Simulation summary

Calculations on OsCl2 (Pnnm) (temperature: 300) with Boltzmann equation in PET-OMAD (on a structure that the potential relaxed and DFT didn't) yield a mean lattice thermal conductivity κ_L at room temperature (BTE, machine learning potential) of 20.00 W/mK, a maximum directional lattice thermal conductivity κ_lat at room temperature (BTE with MLIP force constants) of 26.10 W/mK, a MLIP-BTE phonon thermal conductivity at room temperature, minimised over all directions of 15.5 W/mK, a κ_L anisotropy (max/min) at room temperature from the phonon BTE with an ML potential of 1.68, a mean phonon thermal conductivity κ_ph at room temperature for isotopically pure material (Boltzmann transport, machine-learned force field) of 20.80 W/mK and an avg. phonon linewidth/frequency (300 K, BTE, ML potential) of 0.6 %.
Calculations on HgPdF4 (I4/mcm) (temperature: 300) with Boltzmann equation in PET-MAD, on a structure that the potential relaxed and DFT didn't yield a mean lattice thermal conductivity κ_L at room temperature (BTE, machine learning potential) of 2.01 W/mK, a maximum directional lattice thermal conductivity κ_lat at room temperature (BTE with MLIP force constants) of 2.23 W/mK, a MLIP-BTE phonon thermal conductivity at room temperature, minimised over all directions of 1.90 W/mK, a κ_L anisotropy (max/min) at room temperature from the phonon BTE with an ML potential of 1.17, a mean phonon thermal conductivity κ_ph at room temperature for isotopically pure material (Boltzmann transport, machine-learned force field) of 2.01 W/mK and an avg. phonon linewidth/frequency (300 K, BTE, ML potential) of 5.8 %.
Calculations on NaBeB3N4 (P6_3/mmc) (temperature: 300) with Boltzmann equation in PET-MAD, on a structure that the potential relaxed and DFT didn't yield a mean lattice thermal conductivity κ_L at room temperature (BTE, machine learning potential) of 16.02 W/mK, a mean phonon thermal conductivity κ_ph at room temperature for isotopically pure material (Boltzmann transport, machine-learned force field) of 17.98 W/mK, an avg. phonon linewidth/frequency (300 K, BTE, ML potential) of 5.0 %, a relative coherence contribution to the lattice thermal conductivity at room temperature (BTE, machine-learned potential) of 3 %, a MLIP-BTE ratio of four-phonon to total scattering for heat-conducting modes at room temperature of 11 % and a Λ at κ_cum/κ_L = 0.5 (MLP-based phonon BTE, 300 K) of 14.7 nm.
Calculations on SrLaBr5 (P21/c) (temperature: 300) with Boltzmann equation in PET-MAD, on a structure that the potential relaxed and DFT didn't yield a mean lattice thermal conductivity κ_L at room temperature (BTE, machine learning potential) of 0.60 W/mK, a maximum directional lattice thermal conductivity κ_lat at room temperature (BTE with MLIP force constants) of 0.66 W/mK, a MLIP-BTE phonon thermal conductivity at room temperature, minimised over all directions of 0.56 W/mK, a κ_L anisotropy (max/min) at room temperature from the phonon BTE with an ML potential of 1.19, a mean phonon thermal conductivity κ_ph at room temperature for isotopically pure material (Boltzmann transport, machine-learned force field) of 0.60 W/mK and an avg. phonon linewidth/frequency (300 K, BTE, ML potential) of 4.8 %.
Calculations on KAlSn (P-6m2) (temperature: 300, grain: 50) with Boltzmann equation in PET-MAD, on a structure that the potential relaxed and DFT didn't yield a mean lattice thermal conductivity κ_L at room temperature (BTE, machine learning potential) of 6.00 W/mK, a maximum directional lattice thermal conductivity κ_lat at room temperature (BTE with MLIP force constants) of 8.19 W/mK, a MLIP-BTE phonon thermal conductivity at room temperature, minimised over all directions of 1.61 W/mK, a κ_L anisotropy (max/min) at room temperature from the phonon BTE with an ML potential of 5.09, a mean phonon thermal conductivity κ_ph at room temperature for isotopically pure material (Boltzmann transport, machine-learned force field) of 6.23 W/mK and an avg. phonon linewidth/frequency (300 K, BTE, ML potential) of 1.6 %.
With Boltzmann equation in PET-MAD, on a structure that the potential relaxed and DFT didn't, we obtain for Be5As6 (I-4m2) (temperature: 300) a mean lattice thermal conductivity κ_L at room temperature (BTE, machine learning potential) of 18.24 W/mK, a maximum directional lattice thermal conductivity κ_lat at room temperature (BTE with MLIP force constants) of 23.69 W/mK, a MLIP-BTE phonon thermal conductivity at room temperature, minimised over all directions of 7.35 W/mK, a κ_L anisotropy (max/min) at room temperature from the phonon BTE with an ML potential of 3.22, a mean phonon thermal conductivity κ_ph at room temperature for isotopically pure material (Boltzmann transport, machine-learned force field) of 18.24 W/mK and an avg. phonon linewidth/frequency (300 K, BTE, ML potential) of 1.2 %.
With Boltzmann equation in PET-MAD, on a structure that the potential relaxed and DFT didn't, we obtain for Li3VO4 (P-43m) (temperature: 300) a mean lattice thermal conductivity κ_L at room temperature (BTE, machine learning potential) of 21.72 W/mK, a maximum directional lattice thermal conductivity κ_lat at room temperature (BTE with MLIP force constants) of 21.72 W/mK, a MLIP-BTE phonon thermal conductivity at room temperature, minimised over all directions of 21.72 W/mK, a κ_L anisotropy (max/min) at room temperature from the phonon BTE with an ML potential of 1.00, a mean phonon thermal conductivity κ_ph at room temperature for isotopically pure material (Boltzmann transport, machine-learned force field) of 22.02 W/mK and an avg. phonon linewidth/frequency (300 K, BTE, ML potential) of 1.1 %.
With Boltzmann equation in PET-OMat, on a structure that the potential relaxed and DFT didn't, we obtain for TiFeOsSi (P4/nmm) (temperature: 300) a mean lattice thermal conductivity κ_L at room temperature (BTE, machine learning potential) of 17.33 W/mK, a maximum directional lattice thermal conductivity κ_lat at room temperature (BTE with MLIP force constants) of 19.14 W/mK, a MLIP-BTE phonon thermal conductivity at room temperature, minimised over all directions of 13.73 W/mK, a κ_L anisotropy (max/min) at room temperature from the phonon BTE with an ML potential of 1.39, a mean phonon thermal conductivity κ_ph at room temperature for isotopically pure material (Boltzmann transport, machine-learned force field) of 18.05 W/mK and an avg. phonon linewidth/frequency (300 K, BTE, ML potential) of 0.5 %.
With Boltzmann equation in PET-OMAD (on a structure that the potential relaxed and DFT didn't), we obtain for PtHf2Se6 (P-3m1) (temperature: 300) a mean lattice thermal conductivity κ_L at room temperature (BTE, machine learning potential) of 10.10 W/mK, a mean phonon thermal conductivity κ_ph at room temperature for isotopically pure material (Boltzmann transport, machine-learned force field) of 10.40 W/mK, an avg. phonon linewidth/frequency (300 K, BTE, ML potential) of 1.8 % and a Λ at κ_cum/κ_L = 0.5 (MLP-based phonon BTE, 300 K) of 63.0 nm.
Calculations on La4O4TeSe (P4/nmm) (temperature: 300) with Boltzmann equation in PET-MAD, on a structure that the potential relaxed and DFT didn't yield a mean lattice thermal conductivity κ_L at room temperature (BTE, machine learning potential) of 7.65 W/mK, a mean phonon thermal conductivity κ_ph at room temperature for isotopically pure material (Boltzmann transport, machine-learned force field) of 7.82 W/mK, an avg. phonon linewidth/frequency (300 K, BTE, ML potential) of 1.5 %, a relative coherence contribution to the lattice thermal conductivity at room temperature (BTE, machine-learned potential) of 3 %, a MLIP-BTE ratio of four-phonon to total scattering for heat-conducting modes at room temperature of 11 % and a Λ at κ_cum/κ_L = 0.5 (MLP-based phonon BTE, 300 K) of 23.6 nm.
Calculations on Ga2HfSe4 (P-3m1) (temperature: 300) with Boltzmann equation in PET-MAD, on a structure that the potential relaxed and DFT didn't yield a mean lattice thermal conductivity κ_L at room temperature (BTE, machine learning potential) of 9.22 W/mK, a mean phonon thermal conductivity κ_ph at room temperature for isotopically pure material (Boltzmann transport, machine-learned force field) of 9.61 W/mK, an avg. phonon linewidth/frequency (300 K, BTE, ML potential) of 1.6 %, a relative coherence contribution to the lattice thermal conductivity at room temperature (BTE, machine-learned potential) of 1 %, a MLIP-BTE ratio of four-phonon to total scattering for heat-conducting modes at room temperature of 9 % and a Λ at κ_cum/κ_L = 0.5 (MLP-based phonon BTE, 300 K) of 67.0 nm.
Calculations on NaBi2InO6 (P3) (temperature: 300) with Boltzmann equation in PET-MAD, on a structure that the potential relaxed and DFT didn't yield a mean lattice thermal conductivity κ_L at room temperature (BTE, machine learning potential) of 2.01 W/mK, a maximum directional lattice thermal conductivity κ_lat at room temperature (BTE with MLIP force constants) of 2.07 W/mK, a MLIP-BTE phonon thermal conductivity at room temperature, minimised over all directions of 1.97 W/mK, a κ_L anisotropy (max/min) at room temperature from the phonon BTE with an ML potential of 1.05, a mean phonon thermal conductivity κ_ph at room temperature for isotopically pure material (Boltzmann transport, machine-learned force field) of 2.01 W/mK and an avg. phonon linewidth/frequency (300 K, BTE, ML potential) of 4.0 %.
With Boltzmann equation in PET-MAD, on a structure that the potential relaxed and DFT didn't, we obtain for Ga2SiAs2 (Cm) (temperature: 300, grain: 50) a mean lattice thermal conductivity κ_L at room temperature (BTE, machine learning potential) of 24.70 W/mK, a maximum directional lattice thermal conductivity κ_lat at room temperature (BTE with MLIP force constants) of 30.52 W/mK, a MLIP-BTE phonon thermal conductivity at room temperature, minimised over all directions of 20.34 W/mK, a κ_L anisotropy (max/min) at room temperature from the phonon BTE with an ML potential of 1.50, a mean phonon thermal conductivity κ_ph at room temperature for isotopically pure material (Boltzmann transport, machine-learned force field) of 25.15 W/mK and an avg. phonon linewidth/frequency (300 K, BTE, ML potential) of 0.4 %.
Calculations on KNa2Ag3P2 (R-3m) (temperature: 300) with Boltzmann equation in PET-MAD (on a structure that the potential relaxed and DFT didn't) yield a mean lattice thermal conductivity κ_L at room temperature (BTE, machine learning potential) of 0.90 W/mK, a maximum directional lattice thermal conductivity κ_lat at room temperature (BTE with MLIP force constants) of 0.90 W/mK, a MLIP-BTE phonon thermal conductivity at room temperature, minimised over all directions of 0.80 W/mK, a κ_L anisotropy (max/min) at room temperature from the phonon BTE with an ML potential of 1.21, a mean phonon thermal conductivity κ_ph at room temperature for isotopically pure material (Boltzmann transport, machine-learned force field) of 0.90 W/mK and an avg. phonon linewidth/frequency (300 K, BTE, ML potential) of 4.9 %.
With Boltzmann equation in PET-MAD, on a structure that the potential relaxed and DFT didn't, we obtain for Li8SnO6 (R-3) (temperature: 300) a mean lattice thermal conductivity κ_L at room temperature (BTE, machine learning potential) of 4.69 W/mK, a maximum directional lattice thermal conductivity κ_lat at room temperature (BTE with MLIP force constants) of 5.43 W/mK, a MLIP-BTE phonon thermal conductivity at room temperature, minimised over all directions of 4.32 W/mK, a κ_L anisotropy (max/min) at room temperature from the phonon BTE with an ML potential of 1.26, a mean phonon thermal conductivity κ_ph at room temperature for isotopically pure material (Boltzmann transport, machine-learned force field) of 4.73 W/mK and an avg. phonon linewidth/frequency (300 K, BTE, ML potential) of 5.5 %.
With Boltzmann equation in PET-OMAD (on a structure that the potential relaxed and DFT didn't), we obtain for MgZrO3 (R3c) (temperature: 300) a mean lattice thermal conductivity κ_L at room temperature (BTE, machine learning potential) of 9.90 W/mK, a maximum directional lattice thermal conductivity κ_lat at room temperature (BTE with MLIP force constants) of 11.00 W/mK, a MLIP-BTE phonon thermal conductivity at room temperature, minimised over all directions of 9.30 W/mK, a κ_L anisotropy (max/min) at room temperature from the phonon BTE with an ML potential of 1.18, a mean phonon thermal conductivity κ_ph at room temperature for isotopically pure material (Boltzmann transport, machine-learned force field) of 10.00 W/mK and an avg. phonon linewidth/frequency (300 K, BTE, ML potential) of 1.6 %.
Calculations on MgPtO3 (R-3) (temperature: 300, grain: 20) with Boltzmann equation in PET-MAD, on a structure that the potential relaxed and DFT didn't yield a mean lattice thermal conductivity κ_L at room temperature (BTE, machine learning potential) of 18.76 W/mK, a maximum directional lattice thermal conductivity κ_lat at room temperature (BTE with MLIP force constants) of 21.74 W/mK, a MLIP-BTE phonon thermal conductivity at room temperature, minimised over all directions of 12.81 W/mK, a κ_L anisotropy (max/min) at room temperature from the phonon BTE with an ML potential of 1.70, a mean phonon thermal conductivity κ_ph at room temperature for isotopically pure material (Boltzmann transport, machine-learned force field) of 18.94 W/mK and an avg. phonon linewidth/frequency (300 K, BTE, ML potential) of 1.0 %.
With Boltzmann equation in PET-OMAD (on a structure that the potential relaxed and DFT didn't), we obtain for half-Heusler NbRuSb (temperature: 300) a mean lattice thermal conductivity κ_L at room temperature (BTE, machine learning potential) of 18.10 W/mK, a maximum directional lattice thermal conductivity κ_lat at room temperature (BTE with MLIP force constants) of 18.10 W/mK, a MLIP-BTE phonon thermal conductivity at room temperature, minimised over all directions of 18.1 W/mK, a κ_L anisotropy (max/min) at room temperature from the phonon BTE with an ML potential of 1.00, a mean phonon thermal conductivity κ_ph at room temperature for isotopically pure material (Boltzmann transport, machine-learned force field) of 18.60 W/mK and an avg. phonon linewidth/frequency (300 K, BTE, ML potential) of 0.4 %.
With Boltzmann equation in PET-MAD, on a structure that the potential relaxed and DFT didn't, we obtain for LiNbO2 (R3m) (temperature: 300, grain: 20) a mean lattice thermal conductivity κ_L at room temperature (BTE, machine learning potential) of 17.42 W/mK, a maximum directional lattice thermal conductivity κ_lat at room temperature (BTE with MLIP force constants) of 23.34 W/mK, a MLIP-BTE phonon thermal conductivity at room temperature, minimised over all directions of 5.59 W/mK, a κ_L anisotropy (max/min) at room temperature from the phonon BTE with an ML potential of 4.18, a mean phonon thermal conductivity κ_ph at room temperature for isotopically pure material (Boltzmann transport, machine-learned force field) of 17.52 W/mK and an avg. phonon linewidth/frequency (300 K, BTE, ML potential) of 2.6 %.
With Boltzmann equation in PET-OMAD (on a structure that the potential relaxed and DFT didn't), we obtain for GaSi2As (I-42d) (temperature: 300) a mean lattice thermal conductivity κ_L at room temperature (BTE, machine learning potential) of 42.30 W/mK, a maximum directional lattice thermal conductivity κ_lat at room temperature (BTE with MLIP force constants) of 44.90 W/mK, a MLIP-BTE phonon thermal conductivity at room temperature, minimised over all directions of 37.1 W/mK, a κ_L anisotropy (max/min) at room temperature from the phonon BTE with an ML potential of 1.21, a mean phonon thermal conductivity κ_ph at room temperature for isotopically pure material (Boltzmann transport, machine-learned force field) of 43.80 W/mK and an avg. phonon linewidth/frequency (300 K, BTE, ML potential) of 0.3 %.
Calculations on CaMgSi (Pnma) (temperature: 300) with Boltzmann equation in PET-MAD, on a structure that the potential relaxed and DFT didn't yield a mean lattice thermal conductivity κ_L at room temperature (BTE, machine learning potential) of 5.43 W/mK, a maximum directional lattice thermal conductivity κ_lat at room temperature (BTE with MLIP force constants) of 5.80 W/mK, a MLIP-BTE phonon thermal conductivity at room temperature, minimised over all directions of 5.06 W/mK, a κ_L anisotropy (max/min) at room temperature from the phonon BTE with an ML potential of 1.15, a mean phonon thermal conductivity κ_ph at room temperature for isotopically pure material (Boltzmann transport, machine-learned force field) of 5.61 W/mK and an avg. phonon linewidth/frequency (300 K, BTE, ML potential) of 1.0 %.
Calculations on KScBr2F2 (P4/mmm) (temperature: 300) with Boltzmann equation in PET-MAD, on a structure that the potential relaxed and DFT didn't yield a mean lattice thermal conductivity κ_L at room temperature (BTE, machine learning potential) of 3.04 W/mK, a maximum directional lattice thermal conductivity κ_lat at room temperature (BTE with MLIP force constants) of 3.82 W/mK, a MLIP-BTE phonon thermal conductivity at room temperature, minimised over all directions of 1.48 W/mK, a κ_L anisotropy (max/min) at room temperature from the phonon BTE with an ML potential of 2.59, a mean phonon thermal conductivity κ_ph at room temperature for isotopically pure material (Boltzmann transport, machine-learned force field) of 3.05 W/mK and an avg. phonon linewidth/frequency (300 K, BTE, ML potential) of 4.4 %.
Calculations on Cs4CdP2 (R-3m) (temperature: 300) with Boltzmann equation in PET-MAD (on a structure that the potential relaxed and DFT didn't) yield a mean lattice thermal conductivity κ_L at room temperature (BTE, machine learning potential) of 0.50 W/mK, a maximum directional lattice thermal conductivity κ_lat at room temperature (BTE with MLIP force constants) of 0.50 W/mK, a MLIP-BTE phonon thermal conductivity at room temperature, minimised over all directions of 0.40 W/mK, a κ_L anisotropy (max/min) at room temperature from the phonon BTE with an ML potential of 1.41, a mean phonon thermal conductivity κ_ph at room temperature for isotopically pure material (Boltzmann transport, machine-learned force field) of 0.50 W/mK and an avg. phonon linewidth/frequency (300 K, BTE, ML potential) of 6.9 %.
Calculations on AlSiF7 (Imma) (temperature: 300) with Boltzmann equation in PET-MAD, on a structure that the potential relaxed and DFT didn't yield a mean lattice thermal conductivity κ_L at room temperature (BTE, machine learning potential) of 4.99 W/mK, a mean phonon thermal conductivity κ_ph at room temperature for isotopically pure material (Boltzmann transport, machine-learned force field) of 5.00 W/mK, an avg. phonon linewidth/frequency (300 K, BTE, ML potential) of 1.9 %, a relative coherence contribution to the lattice thermal conductivity at room temperature (BTE, machine-learned potential) of 11 %, a MLIP-BTE ratio of four-phonon to total scattering for heat-conducting modes at room temperature of 14 % and a Λ at κ_cum/κ_L = 0.5 (MLP-based phonon BTE, 300 K) of 13.8 nm.
Calculations on NaTcO4 (I41/a) (temperature: 300) with Boltzmann equation in PET-MAD, on a structure that the potential relaxed and DFT didn't yield a mean lattice thermal conductivity κ_L at room temperature (BTE, machine learning potential) of 0.96 W/mK, a maximum directional lattice thermal conductivity κ_lat at room temperature (BTE with MLIP force constants) of 1.02 W/mK, a MLIP-BTE phonon thermal conductivity at room temperature, minimised over all directions of 0.84 W/mK, a κ_L anisotropy (max/min) at room temperature from the phonon BTE with an ML potential of 1.22, a mean phonon thermal conductivity κ_ph at room temperature for isotopically pure material (Boltzmann transport, machine-learned force field) of 0.98 W/mK and an avg. phonon linewidth/frequency (300 K, BTE, ML potential) of 7.8 %.
With Boltzmann equation in PET-OMAD, on a structure that the potential relaxed and DFT didn't, we obtain for MgAuScS3 (P3m1) (temperature: 300) a mean lattice thermal conductivity κ_L at room temperature (BTE, machine learning potential) of 2.86 W/mK, a maximum directional lattice thermal conductivity κ_lat at room temperature (BTE with MLIP force constants) of 3.57 W/mK, a MLIP-BTE phonon thermal conductivity at room temperature, minimised over all directions of 1.43 W/mK, a κ_L anisotropy (max/min) at room temperature from the phonon BTE with an ML potential of 2.50, a mean phonon thermal conductivity κ_ph at room temperature for isotopically pure material (Boltzmann transport, machine-learned force field) of 2.88 W/mK and an avg. phonon linewidth/frequency (300 K, BTE, ML potential) of 2.9 %.
With Boltzmann equation in PET-MAD (on a structure that the potential relaxed and DFT didn't), we obtain for NaInO2 (R-3m) (temperature: 300) a mean lattice thermal conductivity κ_L at room temperature (BTE, machine learning potential) of 11.00 W/mK, a maximum directional lattice thermal conductivity κ_lat at room temperature (BTE with MLIP force constants) of 13.90 W/mK, a MLIP-BTE phonon thermal conductivity at room temperature, minimised over all directions of 5.30 W/mK, a κ_L anisotropy (max/min) at room temperature from the phonon BTE with an ML potential of 2.63, a mean phonon thermal conductivity κ_ph at room temperature for isotopically pure material (Boltzmann transport, machine-learned force field) of 11.10 W/mK and an avg. phonon linewidth/frequency (300 K, BTE, ML potential) of 2.4 %.
Calculations on BaCd2P2 (P-3m1) (temperature: 300) with Boltzmann equation in PET-MAD, on a structure that the potential relaxed and DFT didn't yield a mean lattice thermal conductivity κ_L at room temperature (BTE, machine learning potential) of 5.60 W/mK, a maximum directional lattice thermal conductivity κ_lat at room temperature (BTE with MLIP force constants) of 5.97 W/mK, a MLIP-BTE phonon thermal conductivity at room temperature, minimised over all directions of 4.85 W/mK, a κ_L anisotropy (max/min) at room temperature from the phonon BTE with an ML potential of 1.23, a mean phonon thermal conductivity κ_ph at room temperature for isotopically pure material (Boltzmann transport, machine-learned force field) of 5.85 W/mK and an avg. phonon linewidth/frequency (300 K, BTE, ML potential) of 1.1 %.
Calculations on PtGe2O6 (P-31m) (temperature: 300, grain: 20) with Boltzmann equation in PET-MAD (on a structure that the potential relaxed and DFT didn't) yield a mean lattice thermal conductivity κ_L at room temperature (BTE, machine learning potential) of 44.40 W/mK, a maximum directional lattice thermal conductivity κ_lat at room temperature (BTE with MLIP force constants) of 47.00 W/mK, a MLIP-BTE phonon thermal conductivity at room temperature, minimised over all directions of 43.1 W/mK, a κ_L anisotropy (max/min) at room temperature from the phonon BTE with an ML potential of 1.09, a mean phonon thermal conductivity κ_ph at room temperature for isotopically pure material (Boltzmann transport, machine-learned force field) of 46.00 W/mK and an avg. phonon linewidth/frequency (300 K, BTE, ML potential) of 0.7 %.
Calculations on Mg2TaN3 (C2/c) (temperature: 300) with Boltzmann equation in PET-MAD, on a structure that the potential relaxed and DFT didn't yield a mean lattice thermal conductivity κ_L at room temperature (BTE, machine learning potential) of 3.51 W/mK, a maximum directional lattice thermal conductivity κ_lat at room temperature (BTE with MLIP force constants) of 5.29 W/mK, a MLIP-BTE phonon thermal conductivity at room temperature, minimised over all directions of 2.17 W/mK, a κ_L anisotropy (max/min) at room temperature from the phonon BTE with an ML potential of 2.44, a mean phonon thermal conductivity κ_ph at room temperature for isotopically pure material (Boltzmann transport, machine-learned force field) of 3.57 W/mK and an avg. phonon linewidth/frequency (300 K, BTE, ML potential) of 4.3 %.
With Boltzmann equation in PET-OMat, on a structure that the potential relaxed and DFT didn't, we obtain for SmThN2I (P3m1) (temperature: 300) a mean lattice thermal conductivity κ_L at room temperature (BTE, machine learning potential) of 6.78 W/mK, a maximum directional lattice thermal conductivity κ_lat at room temperature (BTE with MLIP force constants) of 9.24 W/mK, a MLIP-BTE phonon thermal conductivity at room temperature, minimised over all directions of 1.86 W/mK, a κ_L anisotropy (max/min) at room temperature from the phonon BTE with an ML potential of 4.96, a mean phonon thermal conductivity κ_ph at room temperature for isotopically pure material (Boltzmann transport, machine-learned force field) of 6.87 W/mK and an avg. phonon linewidth/frequency (300 K, BTE, ML potential) of 1.3 %.
Calculations on ZrICl (P-6m2) (temperature: 300) with Boltzmann equation in PET-MAD (on a structure that the potential relaxed and DFT didn't) yield a mean lattice thermal conductivity κ_L at room temperature (BTE, machine learning potential) of 8.60 W/mK, a maximum directional lattice thermal conductivity κ_lat at room temperature (BTE with MLIP force constants) of 12.70 W/mK, a MLIP-BTE phonon thermal conductivity at room temperature, minimised over all directions of 0.30 W/mK, a κ_L anisotropy (max/min) at room temperature from the phonon BTE with an ML potential of 50.05, a mean phonon thermal conductivity κ_ph at room temperature for isotopically pure material (Boltzmann transport, machine-learned force field) of 8.80 W/mK and an avg. phonon linewidth/frequency (300 K, BTE, ML potential) of 1.1 %.